Formula & Symmetry & System & Theory & Bond length H-N (at the defect) [Å] & Distance H···O (to the nearest acceptor that the defect's H faces) [Å] \\
\hline
rutile SnO2 & P42/mnm & N on O's site next to interstitial H, charge 0, Cs symmetry & RPBE at r²SCAN's lattice & 1.030 & 2.029 \\